Calculated properties

Within ωB97M-V//ωB97X-D3(BJ), the gas-phase reaction MoCp2 + SiH(OSiH3)3 → MoH(Si(OSiH3)3)Cp2 (second reactant: a molecular model of a hydride; surface modeled: silica) (remark: not checked against measurements) is found to have an activation enthalpy at 298 K (from separated reactants, triplet path) of 17.8 kJ/mol.

Within r2SCAN+rVV10, a single Rh atom adsorbed at an A-type, square-microfaceted step of Re(0001) (remark: this method missed its lab check on barriers) is found to have a hopping barrier on the upper terrace of 0.553 eV, a hopping barrier along the step's foot of 1.148 eV, a barrier for descending the step by a hop, from its upper edge of 0.887 eV, a Ehrlich-Schwoebel barrier by a hop (descent saddle less terrace saddle) of 0.145 eV, a barrier for descending the step by exchange, from its upper edge of 0.782 eV and a Ehrlich-Schwoebel barrier by exchange (descent saddle less terrace saddle) of 0.040 eV.

the aqueous cleavage of the Si-O bond of Si(CH=CH2)(OH)2-OSiH3 (a cluster model of a low-k film or a silane's monolayer) by water (helped by H3PO4) (with 3 extra explicit water molecules and 1 M etchant, via an associative route) was studied in ωB97M-V/SMD//B3LYP-D4 (remark: this method missed its lab check), where its electronic energy of the product complex relative to the separated reactants equals -31.3 kJ/mol.

Within r2SCAN+rVV10, the removal of one surface atom as RuCl3(g) on Cl-covered Ru(10-10) at a coverage of 6.5 Cl atoms/nm², starting from the clean surface (surface area of 0.92 nm² per cell) (remark: not checked against measurements; an upper bound; r2SCAN+rVV10's magnetism here may be an artefact) is found to have a removal energy (at the easiest site found, with any ligands taken from the surface) of 8.56 eV.

initially bare rutile GeO2(110), after replacing 3.7 O per nm² by 2 Br each (1.07 nm² cell) was studied in r2SCAN+rVV10 (remark: a rebuilt layer, which a real surface needn't reach; sensitive to the slab's thickness; this coverage is unstable against its neighbours, or a lower structure was missed), where its highest occupied level of the slab's upper half (relative to vacuum) equals -7.20 eV and its lowest unoccupied level of the slab's upper half (relative to vacuum) equals -5.32 eV.

a shorted capacitor of tetragonal (P4mm) PbZr0.5Ti0.5O3 (001) between Ni(001) electrodes (17 cation planes thick, ending in (Zr,Ti)O2, ordered alloy, fcc Ni strained to fit the film, abrupt single-domain model, planes counted from the interface that the polarization points away from) was studied in r2SCAN+rVV10 (remark: not checked against measurements), where its out-of-plane polar cation-anion offset in cation plane 7 equals 0.30 Å, its out-of-plane polar cation-anion offset in cation plane 8 equals 0.39 Å, its out-of-plane polar cation-anion offset in cation plane 9 equals 0.30 Å, its out-of-plane polar cation-anion offset in cation plane 10 equals 0.40 Å, its out-of-plane polar cation-anion offset in cation plane 11 equals 0.30 Å and its out-of-plane polar cation-anion offset in cation plane 12 equals 0.39 Å.

Within r2SCAN+rVV10, initially bare Cu2O(111), after replacing 7.3 O per nm² by 2 Cl each (1.24 nm² cell) (remark: a rebuilt layer, which a real surface needn't reach; from a provisional projection) is found to have a mean Cl-Cu ICOHP (added Cl bonded to 3 Cu) of -1.74 eV and a mean Cl-Cu bond order ICOBI (added Cl bonded to 3 Cu) of 0.25.

gaseous CrO2(NEtMe)2 (name: bis(ethylmethylamido)dioxochromium) was studied in B2GP-PLYP-D3(BJ)//ωB97X-D3(BJ) (remark: not checked against measurements; the double hybrid and the other functionals disagree; spin-contaminated; an electronic state is unsure), where its anion vertical detachment energy equals 3.87 eV.

H_i-Be_Ga in β-gallium oxide (0 charge state, on the gallium site with 4 oxygen neighbors between 1.84 and 1.87 Å) was studied in r2SCAN meta-GGA (remark: such values missed their lab check, which had only other elements), where its initial-state Ga 2p binding-energy shift from the perfect crystal (one atom 2.8 Å from the defect's centre) equals 0.00 eV, its initial-state Ga 2p binding-energy shift from the perfect crystal (mean over 2 atoms 2.9 Å from the defect's centre) equals 0.26 eV, its initial-state Ga 2p binding-energy shift from the perfect crystal (one atom 3.0 Å from the defect's centre) equals -0.11 eV and its initial-state Ga 2p binding-energy shift from the perfect crystal (mean over 2 atoms 3.6 Å from the defect's centre) equals 0.10 eV.

Within r2SCAN+rVV10, a surface Ni atom (bonded to H and 4 Si, and to B of the adsorbate; 0.2 Å above the adsorbate-free surface's top heavy atom) beside intact adsorbed BH3 on bare, unpassivated NiSi(010) (space group No. 62, Pnma setting, b shortest) (adsorbed at a surface density of 0.89 × 10¹⁴ per cm²) (remark: the thin slab distorts; the surface is metastable, as it has a lower form) is found to have a bond length Ni-H of 1.75 Å, a shortest bond length Ni-Si of 2.23 Å, a longest bond length Ni-Si of 2.35 Å and a bond length Ni-B (to the adsorbate) of 2.12 Å.

Within PBE0-D3(BJ)/SMD//B3LYP-D4 with no outer waters, the half-reaction [TiOF(H2O)4]⁺(aq) + H⁺(aq) + e⁻ → [TiF(OH)(H2O)4]⁺(aq) (remark: the same calculation in ωB97M-V/SMD missed its lab check; the method's mean absolute error on like measurements is 0.38 V) is found to have a standard reduction potential vs SHE of 0.02 V.

Within PBEsol ΔSCF on HSE06 geometries, a Zn atom (bonded to 4 O at 1.88 to 2.05 Å; 2.5 Å from the defect's centre; 0.6 Å into the amorphous InGaZnO4 from the interface) at interstitial H (charge +1; 0.6 Å into the amorphous SiO2 from the interface) in a stack of non-crystalline SiO2 layer over a non-crystalline InGaZnO4 underlayer (remark: atoms' shifts narrowly missed their lab check; one small model of the interface) is found to have a core-level Zn 2p binding-energy shift (relative to the mean line inside the amorphous InGaZnO4 without the defect) of 0.92 eV, an initial-state part of the Zn 2p shift (relative to the mean line inside the amorphous InGaZnO4 without the defect) of 0.67 eV and a final-state (screening) part of the Zn 2p shift (relative to the mean line inside the amorphous InGaZnO4 without the defect) of 0.25 eV.

The point defect Sc_Si in zirconium disilicide [Cmcm] (most stable of the symmetry-inequivalent sites) was studied in r2SCAN meta-GGA, where its Bader charge of Sc equals 1.21 e, its magnetic moment of Sc equals 0 μB, its relaxation volume equals 9.9 Å³, its shortest Sc-Si distance equals 2.77 Å and its shortest Sc-Zr distance equals 2.80 Å.

The point defect Pd_Zn in Zn4SeS3 [P-43m] (ordered alloy) was studied in r2SCAN with HSE06 band edges (remark: such peaks were too low in GaN), where its emission peak if radiative (hole capture at charge -1) equals 1.32 eV.

A Hf atom (bonded to 5 O at 1.99 to 2.16 Å; 2.4 Å from the defect's centre; 0.4 Å into the amorphous HfO2 from the interface) at an O vacancy (charge +2; 0.6 Å into the amorphous InGaZn4O7 from the interface) in a stack of amorphous HfO2 on amorphous InGaZn4O7 was studied in r2SCAN ΔSCF on HSE06 geometries (remark: atoms' shifts narrowly missed their lab check; one small model of the interface; includes a wider rearrangement of the stack; the frozen core made Hf's shifts 21% too large in test molecules), where its core-level Hf 4f binding-energy shift (relative to the same atom without the defect) equals 0.40 eV.

An In atom (bonded to 5 O; 3.57 Å from the defect) at interstitial H (charge +1; as a hydroxyl; nearest metals In at 2.5 Å, In at 2.6 Å, In at 2.6 Å, In at 2.8 Å and In at 3.1 Å) in non-crystalline In–Ga–Zn oxide with [In]:[Ga]:[Zn] = 10:1:1 was studied in HSE06 on r2SCAN geometries (remark: such values missed their lab check, which had only other elements; a learned potential made the glass; includes a lasting rearrangement of the glass), where its quadrupole coupling C_Q of ¹¹⁵In equals 181 MHz.

A C atom (in C12H15HfO; bonded to H, 2 C and Hf; one of 8 alike) of the adsorbed product of the step O-Hf(MeCp)2(OMe)* + H2O + H2O → O-Hf(MeCp)2(OH)* + MeOH + H2O (earlier: Hf(MeCp)2Me(OMe) binds at O-H and loses Me as CH4) on low-cristobalite SiO2 (101) facet terminated by single silanols at 4.9/nm² (adsorbed at a surface density of 0.61 × 10¹⁴ per cm²) was studied in r2SCAN ΔSCF on r2SCAN+rVV10 geometries (remark: not checked against measurements; the product may have lower forms), where its core-level C 1s binding-energy shift (relative to C bonded to H, 2 C and Hf in gaseous Hf(MeCp)2Me(OMe), a mean over 4 such atoms) equals 0.47 eV, its initial-state part of the C 1s shift (relative to C bonded to H, 2 C and Hf in gaseous Hf(MeCp)2Me(OMe), a mean over 4 such atoms) equals 0.98 eV and its final-state (screening) part of the C 1s shift (relative to C bonded to H, 2 C and Hf in gaseous Hf(MeCp)2Me(OMe), a mean over 4 such atoms) equals -0.51 eV.

Within r2SCAN meta-GGA, cleavage along the (10-10) plane of lithium niobate [R3c] (LiNbO3-type structure, a corrugated cut whose sides interlock by 0.24 Å, with O outermost on one side and Li and O on the other) is found to have a rigid separation energy (at a rigid opening of 1.05 Å) of 3.081 J/m², a rigid separation energy (at a rigid opening of 1.4 Å) of 3.911 J/m², a rigid separation energy (at a rigid opening of 1.9 Å) of 4.665 J/m², a rigid separation energy (at a rigid opening of 2.6 Å) of 5.173 J/m² and a rigid separation energy (at a rigid opening of 3.6 Å) of 5.421 J/m².

H_i-Ga_Mg in rocksalt magnesium oxide (charge -1, spin 1/2, about C3v symmetry, nucleus: Mg with 1 H at 1.84 Å and 6 O at 2.11 to 2.25 Å, 2.88 Å from the atom with the most spin, mean of 3 alike) was studied in PBEsol on HSE06 geometries (remark: this charge is never the stable one), where its quadrupole coupling eQVzz/h of ²⁵Mg equals -3.11 MHz and its net spin on the atom (in its Voronoi cell) equals 0.004 electrons.

V_O-Mg_Ti in rutile titanium dioxide (charge +1, spin 1/2, about C1 symmetry, nucleus: O with 3 Ti at 1.93 to 2.14 Å, 2.58 Å from the atom with the most spin) was studied in HSE06 hybrid DFT (remark: this charge is never the stable one), where its principal ¹⁷O hyperfine value (smallest in size) equals -1.55 MHz, its principal ¹⁷O hyperfine value (middle in size) equals -2.20 MHz, its principal ¹⁷O hyperfine value (largest in size) equals -32.0 MHz and its core-polarization part of the isotropic ¹⁷O hyperfine coupling equals 8.55 MHz.

Within harmonic transition-state theory on r2SCAN+rVV10//rev-vdW-DF2, the reaction Ir(cod)(Cp)* + O* → Ir(cod)* + cyclo[CH(O)CHCHCHCH]* on Ir(211) (cod: 1,5-cyclooctadiene) (remark: the same calculation in rev-vdW-DF2 missed its lab check on barriers; the saddle is only one stage's, and another may be higher; the barrier may be far too high, as the path may not begin at the reactant's lowest pose; DFT didn't follow the whole path) is found to have a log10 of the backward rate constant in s⁻¹ (300 °C, per site at unit coverages) of -22.4.

Within rev-vdW-DF2, the reaction CH3CH2OH* + Cl* → CH3CH2O* + HCl* on Mo(110) precovered with 8.0 Cl per nm² (in-plane cell area 1.12 nm²) (remark: this method missed its lab check on clean surfaces' barriers; the layer rearranges into a higher form than its reference, and a lower one may exist; the barrier may be too high, as the path starts above the reactants' lowest state) is found to have an activation barrier from the separately adsorbed reactants of 1.40 eV.

The band of the symmetric Si-O stretch of O bonded to Ga and Si (mixed with the Ga-O stretch of O bonded to Ga and Si; one mode per cell) at the reacting site after the step O-H* + O-SiH2(NHtBu)* → (O)2SiH2* + tBuNH2 (earlier: SiH2(NHtBu)2 binds at O-H and loses NHtBu as tBuNH2) on amorphous InGaZnO4 with 6.9 OH per nm² (1.2 nm² cell) was studied in DFT (PBEsol) (remark: not checked against measurements; one small patch, and a learned potential made the glass; the product may have lower forms), where its infrared intensity (per cell, field normal to the surface) equals 6.7 km/mol.

Within r2SCAN+rVV10, a surface Si atom (bonded to H, Si and Ge, and to C of the adsorbate; 0.1 Å above the adsorbate-free surface's top heavy atom) beside reacted C2H2 (inserted into a surface Ge-Si bond) on Si0.5Ge0.5(100)-(2×1):H with one H per dimer atom (adsorbed at a surface density of 0.82 × 10¹⁴ per cm²) (remark: one random arrangement of the alloy; other products may be lower) is found to have a bond length Si-H of 1.49 Å, a bond length Si-Si of 2.36 Å, a bond length Si-Ge of 2.40 Å and a bond length Si-C (to the adsorbate) of 1.87 Å.

Within LC-ωPBE, a triply O-backbonded Ge dangling bond near the interface of nitrogen-incorporated GeO2 on Ge(001) (5.1 Å into the amorphous GeO2 from interface 1, total charge 0, reaction: Ge• + HF → Ge-F + H) (remark: one path at one site in one model; the released atom ends up bonded, not free; an end point may not be fully relaxed; more than one step, with one saddle converged; not checked against measurements) is found to have a forward barrier of 1.72 eV.

Within rev-vdW-DF2, SiH3 adsorbed on a silicon-terminated Mo3Si(110) slab precovered with 4.4 chlorine atoms per nm² (in-plane cell area 1.35 nm²) is found to have a net Bader charge on the adsorbate of -0.31 e, a work function change on adsorption of -0.24 eV and a highest harmonic wavenumber of the adsorbate of 2186 cm-1.

An ordered monolayer of the carboxylic acid C9H18O2 (R-COOH → RCOO* + ½ H2, R = octyl) on bare Ti(0001) substrate (coverage 4.49 molecules nm⁻², 1 per surface cell) was studied in r2SCAN+rVV10 on rev-vdW-DF2 geometries (remark: this kind of calculation missed its lab check; r2SCAN+rVV10's magnetism here may be an artefact; such changes were mostly too negative; a carboxylate has bent over, and binds through its carbon too; without spin, though the layer may be magnetic), where its change in work function on coating equals -1.70 eV.

Sn hopping between interstitial positions in niobium disilicide [P6222] was studied in RPBE on r2SCAN geometries (remark: not checked against measurements), where its migration barrier (along [001]) equals 2.13 eV, its migration barrier (in all three dimensions) equals 2.46 eV and its solution energy at the highest saddle (against bulk Sn) equals 6.60 eV.

The reaction O-H* + SiH2(NEt2)2 → O-SiH2(NEt2)* + HNEt2 (first ligand exchange) on chlorinated α-Al2O3(0001) (terminal Cl: 5.1 per nm², bridging OH: 5.1 per nm²) (A = 1.37 nm² per surface cell) was studied in HSE06-D3(BJ)//r2SCAN+rVV10 (remark: r2SCAN+rVV10 missed its lab check on barriers; the path ends above the lowest product, and the step's own rise may be far lower), where its overall barrier (largest rise from any state to a later one, desorption included) equals 2.30 eV.

Within rev-vdW-DF2, atomic I adsorbed on Si-terminated PtSi(011) (axes b < a < c) precovered with 4.4 PF3 per nm² (1.58 nm² cell) (remark: the layer rearranges into a lower form than its reference; an adsorbed state may be short-lived; the search may have missed a lower arrangement of the layer) is found to have a net Bader charge on the adsorbate of -0.37 e, a work function change on adsorption of -0.13 eV and a highest harmonic wavenumber of the adsorbate of 129 cm-1.

An O atom (in OH; bonded to H, and to C of the surface) of reacted atomic O (turned into OH (with H from the slab, on C)) on hydrogen-terminated diamond(111) with one H per top C atom (adsorbed at a surface density of 1.14 × 10¹⁴ per cm²) was studied in HSE06 ΔSCF on r2SCAN+rVV10 geometries (remark: not checked against measurements; other products may be lower), where its core-level O 1s binding-energy shift (relative to O bonded to 2 H in gaseous H2O) equals -3.50 eV.

Ga_Si-B_C in 4H-silicon carbide [P63mc] (4H polytype, charge -1, spin 1/2, on the hexagonal site of Si and the quasi-cubic site of C, about Cs symmetry, nucleus: C with 4 Si at 1.88 to 1.90 Å, 2.99 Å from the atom with the most spin) was studied in PBEsol on HSE06 geometries, where its isotropic ¹³C hyperfine coupling a equals 10.0 MHz, its axial ¹³C hyperfine coupling b (A∥ = a + 2b) equals 3.71 MHz and its net spin on the atom (in its Voronoi cell) equals 0.036 electrons.